DFT results

Q: What does scalar-relativistic r2SCAN give for the oxygen–lead neutral-atom pair in isolation (most stable electronic state found within the spin-unrestricted approach)?
A: The net number of unpaired electrons at 1.1 Å is 2, the net number of unpaired electrons at 1.2 Å is 0.00, the net number of unpaired electrons at 1.3 Å is 0.00, the net number of unpaired electrons at 1.4 Å is 0.00, the net number of unpaired electrons at 1.5 Å is 0.00 and the net number of unpaired electrons at 1.6 Å is 0.00.